With collision-limit rate theory on PW6B95-D3(BJ)//ωB97X-D3(BJ), we obtain for the vapor-phase protolysis CoCl$_{2}$ + CH$_{3}$CH(CH$_{3}$)OH -> Co(CH$_{3}$CH(CH$_{3}$)O)Cl + HCl (remark: the same calculation in ωB97M-V missed its lab check on rates; no saddle was found, and the real rate may be far lower) a log10 of an upper bound on the rate constant in cm³ molecule⁻¹ s⁻¹ (100 °C, high-pressure limit) of -17.8, a log10 of an upper bound on the rate constant in cm³ molecule⁻¹ s⁻¹ (200 °C, high-pressure limit) of -16.1, a log10 of an upper bound on the rate constant in cm³ molecule⁻¹ s⁻¹ (300 °C, high-pressure limit) of -14.9 and a log10 of an upper bound on the rate constant in cm³ molecule⁻¹ s⁻¹ (400 °C, high-pressure limit) of -14.1.
Calculations on the etch step (*N)(*O)2SiF + HCl(g) → (*O)2SiClF···*NH (HCl adding across the Si-N back bond) on amorphous Si$_{2}$N$_{2}$O surface bearing 1.7 NH$_{2}$ groups, 3.4 OH groups and 3.4 NH groups per square nanometer (at the Si that starts bonded to F at 1.59, O at 1.62, O at 1.62 and N at 1.70 Å, 1.18 nm² cell) with r²SCAN+rVV10 (remark: one patch of a glass that a learned potential made; one site of one small amorphous model; the surface is metastable, as it has a lower form) yield a highest occupied level of the slab (before the step, relative to vacuum) of -6.01 eV and a lowest unoccupied level of the slab (before the step, relative to vacuum) of -1.52 eV.